Simulation summary

N2H4 adsorbed on W(110); rev-vdW-DF2 (remark: this method missed its lab check on binding energies); ΔG of adsorption at 200 °C and a pressure of 10 Pa, harmonic adsorbate model -0.54 eV; ΔG of adsorption at 300 °C and a pressure of 10 Pa, harmonic adsorbate model -0.28 eV; ΔG of adsorption at 400 °C and a pressure of 10 Pa, harmonic adsorbate model -0.02 eV
CHCCHCHCHO adsorbed on the Mo (110) facet; rev-vdW-DF2 (remark: this method missed its lab check on binding energies); ΔG of adsorption at 200 °C and a pressure of 10 Pa, harmonic adsorbate model -4.66 eV; ΔG of adsorption at 300 °C and a pressure of 10 Pa, harmonic adsorbate model -4.32 eV; ΔG of adsorption at 400 °C and a pressure of 10 Pa, harmonic adsorbate model -3.99 eV
H2O adsorbate on a Si/Ti-terminated (131) slab of C54-type TiSi2 (bulk axes a < b < c); RPBE//rev-vdW-DF2 (remark: the same calculation in rev-vdW-DF2 missed its lab check on binding energies); ΔG of adsorption at 200 °C and a pressure of 10 Pa, harmonic adsorbate model 0.35 eV; ΔG of adsorption at 300 °C and a pressure of 10 Pa, harmonic adsorbate model 0.56 eV; ΔG of adsorption at 400 °C and a pressure of 10 Pa, harmonic adsorbate model 0.77 eV
C6H6 adsorbed on the Si-terminated TiSi(210) surface (b < c < a); optB88-vdW//rev-vdW-DF2 (remark: the same calculation in rev-vdW-DF2 missed its lab check on binding energies); ΔG of adsorption at 200 °C and a pressure of 10 Pa, harmonic adsorbate model 0.40 eV; ΔG of adsorption at 300 °C and a pressure of 10 Pa, harmonic adsorbate model 0.62 eV; ΔG of adsorption at 400 °C and a pressure of 10 Pa, harmonic adsorbate model 0.84 eV
Ti(CH3)Cl3 adsorbed on the N/Ti-terminated TiN(100) surface; r²SCAN+rVV10//rev-vdW-DF2 (remark: the same calculation in rev-vdW-DF2 missed its lab check on binding energies); ΔG of adsorption at 200 °C and a pressure of 10 Pa, harmonic adsorbate model -2.41 eV; ΔG of adsorption at 300 °C and a pressure of 10 Pa, harmonic adsorbate model -2.11 eV; ΔG of adsorption at 400 °C and a pressure of 10 Pa, harmonic adsorbate model -1.81 eV
CH3NCH2 adsorbed on Sc/Si-terminated ScSi(010) (axes c < a < b); rev-vdW-DF2 (remark: this method missed its lab check on binding energies; the program warned about an electronic state); ΔG of adsorption at 200 °C and a pressure of 10 Pa, harmonic adsorbate model -0.53 eV; ΔG of adsorption at 300 °C and a pressure of 10 Pa, harmonic adsorbate model -0.27 eV; ΔG of adsorption at 400 °C and a pressure of 10 Pa, harmonic adsorbate model -0.02 eV
Hdmap adsorbed on Ni/Si-terminated NiSi(111), Hdmap: 1-dimethylamino-2-propanol; optB88-vdW//rev-vdW-DF2 (remark: the same calculation in rev-vdW-DF2 missed its lab check on binding energies); ΔG of adsorption at 200 °C and a pressure of 10 Pa, harmonic adsorbate model 0.02 eV; ΔG of adsorption at 300 °C and a pressure of 10 Pa, harmonic adsorbate model 0.30 eV; ΔG of adsorption at 400 °C and a pressure of 10 Pa, harmonic adsorbate model 0.58 eV
CH3OH* on γ-TiAl(110) with Al termination; optB88-vdW//rev-vdW-DF2 (remark: the same calculation in rev-vdW-DF2 missed its lab check on binding energies); ΔG of adsorption at 200 °C and a pressure of 10 Pa, harmonic adsorbate model 0.43 eV; ΔG of adsorption at 300 °C and a pressure of 10 Pa, harmonic adsorbate model 0.66 eV; ΔG of adsorption at 400 °C and a pressure of 10 Pa, harmonic adsorbate model 0.89 eV
PH3/θ-CuAl2(001) (Al-terminated); optB88-vdW//rev-vdW-DF2 (remark: the same calculation in rev-vdW-DF2 missed its lab check on binding energies); ΔG of adsorption at 200 °C and a pressure of 10 Pa, harmonic adsorbate model 0.57 eV; ΔG of adsorption at 300 °C and a pressure of 10 Pa, harmonic adsorbate model 0.78 eV; ΔG of adsorption at 400 °C and a pressure of 10 Pa, harmonic adsorbate model 0.99 eV
HCl adsorbed on the Cu (111) facet; optB88-vdW//rev-vdW-DF2 (remark: the same calculation in rev-vdW-DF2 missed its lab check on binding energies); ΔG of adsorption at 200 °C and a pressure of 10 Pa, harmonic adsorbate model 0.68 eV; ΔG of adsorption at 300 °C and a pressure of 10 Pa, harmonic adsorbate model 0.86 eV; ΔG of adsorption at 400 °C and a pressure of 10 Pa, harmonic adsorbate model 1.03 eV
Al(CH3CH(CH2)CH3)2(EtCp) adsorbed on Al-terminated RuAl(100); r²SCAN+rVV10//rev-vdW-DF2 (remark: the same calculation in rev-vdW-DF2 missed its lab check on binding energies); ΔG of adsorption at 200 °C and a pressure of 10 Pa, harmonic adsorbate model -0.36 eV; ΔG of adsorption at 300 °C and a pressure of 10 Pa, harmonic adsorbate model -0.03 eV; ΔG of adsorption at 400 °C and a pressure of 10 Pa, harmonic adsorbate model 0.30 eV
MoH2Cp2 adsorbed on Si-terminated tetragonal MoSi2(112); optB88-vdW//rev-vdW-DF2 (remark: the same calculation in rev-vdW-DF2 missed its lab check on binding energies; some starts fell apart, so it may be short-lived); ΔG of adsorption at 200 °C and a pressure of 10 Pa, harmonic adsorbate model -0.05 eV; ΔG of adsorption at 300 °C and a pressure of 10 Pa, harmonic adsorbate model 0.22 eV; ΔG of adsorption at 400 °C and a pressure of 10 Pa, harmonic adsorbate model 0.48 eV
NiCp(NO) adsorbed on Ni(111); r²SCAN+rVV10//rev-vdW-DF2 (remark: the same calculation in rev-vdW-DF2 missed its lab check on binding energies); ΔG of adsorption at 200 °C and a pressure of 10 Pa, harmonic adsorbate model -1.26 eV; ΔG of adsorption at 300 °C and a pressure of 10 Pa, harmonic adsorbate model -0.99 eV; ΔG of adsorption at 400 °C and a pressure of 10 Pa, harmonic adsorbate model -0.73 eV
Rh(CH2CHCH2)3 adsorbed on the Rh (211) facet; rev-vdW-DF2 (remark: this method missed its lab check on binding energies; some starts fell apart, so it may be short-lived); ΔG of adsorption at 200 °C and a pressure of 10 Pa, harmonic adsorbate model -3.02 eV; ΔG of adsorption at 300 °C and a pressure of 10 Pa, harmonic adsorbate model -2.73 eV; ΔG of adsorption at 400 °C and a pressure of 10 Pa, harmonic adsorbate model -2.45 eV
HN(CH3)2 adsorbed on the Si-terminated TaSi2(10-12) surface; rev-vdW-DF2 (remark: this method missed its lab check on binding energies); ΔG of adsorption at 200 °C and a pressure of 10 Pa, harmonic adsorbate model 0.10 eV; ΔG of adsorption at 300 °C and a pressure of 10 Pa, harmonic adsorbate model 0.35 eV; ΔG of adsorption at 400 °C and a pressure of 10 Pa, harmonic adsorbate model 0.59 eV
Al(CH3)2I adsorbed on the Al-terminated Al3Ti(110) surface; rev-vdW-DF2 (remark: this method missed its lab check on binding energies; an adsorbate has partly split; some starts fell apart, so it may be short-lived); ΔG of adsorption at 200 °C and a pressure of 10 Pa, harmonic adsorbate model 0.05 eV; ΔG of adsorption at 300 °C and a pressure of 10 Pa, harmonic adsorbate model 0.33 eV; ΔG of adsorption at 400 °C and a pressure of 10 Pa, harmonic adsorbate model 0.60 eV
cyclo[CH2CH2CH2CH2CHCH] on Ru/Si-terminated RuSi(110) in the CsCl structure type; rev-vdW-DF2 (remark: this method missed its lab check on binding energies); ΔG of adsorption at 200 °C and a pressure of 10 Pa, harmonic adsorbate model 0.37 eV; ΔG of adsorption at 300 °C and a pressure of 10 Pa, harmonic adsorbate model 0.63 eV; ΔG of adsorption at 400 °C and a pressure of 10 Pa, harmonic adsorbate model 0.89 eV
Si-terminated PtSi(011) slab (axes b < a < c) carrying adsorbed HF; optB88-vdW//rev-vdW-DF2 (remark: the same calculation in rev-vdW-DF2 missed its lab check on binding energies); ΔG of adsorption at 200 °C and a pressure of 10 Pa, harmonic adsorbate model 0.67 eV; ΔG of adsorption at 300 °C and a pressure of 10 Pa, harmonic adsorbate model 0.85 eV; ΔG of adsorption at 400 °C and a pressure of 10 Pa, harmonic adsorbate model 1.04 eV
Ru(10-11) with adsorbed cyclo-CH2CH2CH2CH2CHCH; optB88-vdW//rev-vdW-DF2 (remark: the same calculation in rev-vdW-DF2 missed its lab check on binding energies); ΔG of adsorption at 200 °C and a pressure of 10 Pa, harmonic adsorbate model -0.38 eV; ΔG of adsorption at 300 °C and a pressure of 10 Pa, harmonic adsorbate model -0.11 eV; ΔG of adsorption at 400 °C and a pressure of 10 Pa, harmonic adsorbate model 0.15 eV
CH2F2 adsorbed on Ir(211); r²SCAN+rVV10//rev-vdW-DF2 (remark: the same calculation in rev-vdW-DF2 missed its lab check on binding energies); ΔG of adsorption at 200 °C and a pressure of 10 Pa, harmonic adsorbate model 0.65 eV; ΔG of adsorption at 300 °C and a pressure of 10 Pa, harmonic adsorbate model 0.86 eV; ΔG of adsorption at 400 °C and a pressure of 10 Pa, harmonic adsorbate model 1.07 eV
CH3CH(CH3)NH2 adsorbed on Si-terminated CoSi2(111); RPBE//rev-vdW-DF2 (remark: the same calculation in rev-vdW-DF2 missed its lab check on binding energies); ΔG of adsorption at 200 °C and a pressure of 10 Pa, harmonic adsorbate model 0.83 eV; ΔG of adsorption at 300 °C and a pressure of 10 Pa, harmonic adsorbate model 1.08 eV; ΔG of adsorption at 400 °C and a pressure of 10 Pa, harmonic adsorbate model 1.33 eV
tmeda adsorbed on Ni-terminated δ-Ni2Si(100) (axes b < a < c), tmeda: tetramethylethylenediamine; r²SCAN+rVV10//rev-vdW-DF2 (remark: the same calculation in rev-vdW-DF2 missed its lab check on binding energies); ΔG of adsorption at 200 °C and a pressure of 10 Pa, harmonic adsorbate model -1.22 eV; ΔG of adsorption at 300 °C and a pressure of 10 Pa, harmonic adsorbate model -0.92 eV; ΔG of adsorption at 400 °C and a pressure of 10 Pa, harmonic adsorbate model -0.61 eV
adsorbed cyclic CH(CH3)CH2CH2CH2CH2 on the Al3Sc(111) surface exposing both Al and Sc; optB88-vdW//rev-vdW-DF2 (remark: the same calculation in rev-vdW-DF2 missed its lab check on binding energies); ΔG of adsorption at 200 °C and a pressure of 10 Pa, harmonic adsorbate model 0.55 eV; ΔG of adsorption at 300 °C and a pressure of 10 Pa, harmonic adsorbate model 0.79 eV; ΔG of adsorption at 400 °C and a pressure of 10 Pa, harmonic adsorbate model 1.03 eV
CH3CH2CH3 adsorbed on the Al/Ir-terminated IrAl(110) surface; r²SCAN+rVV10//rev-vdW-DF2 (remark: the same calculation in rev-vdW-DF2 missed its lab check on binding energies); ΔG of adsorption at 200 °C and a pressure of 10 Pa, harmonic adsorbate model 0.64 eV; ΔG of adsorption at 300 °C and a pressure of 10 Pa, harmonic adsorbate model 0.86 eV; ΔG of adsorption at 400 °C and a pressure of 10 Pa, harmonic adsorbate model 1.07 eV